Calculated properties

* cubic MnCu$_7$ (Fm$\bar{3}$m), double counting: following, bands: r2scan, kelvin: 600: r2SCAN+DMFT at 600 K resistivity's change with a tenth of the assumed scattering rate 36 %, paramagnet's power factor at 600 K by DMFT 8.4 μW/(cm K²), paramagnet's electronic thermal conductivity at 600 K by DMFT 60.3 W/(m K)